zirconium copper silicide (ZrCu2Si2) (I4/mmm, No. 139), (103) slab
functional: r2SCAN
surface energy: 1.35 J/m2

gold gallium fluoride (AuGaF8) (P-1, No. 2)
functional: r2SCAN+rVV10
formation energy: -1.75 eV/atom

Pt-Zn-Al compound Pt9ZnAl17 (I-4m2, No. 119)
functional: r2SCAN
net magnetic moment: 0.00 μB/atom

gallium tantalum fluoride (GaTaF6) (P42/mcm, No. 132)
functional: HSE06
calculated least direct gap: 4.92 eV
calculated band gap with spin-orbit coupling: 4.87 eV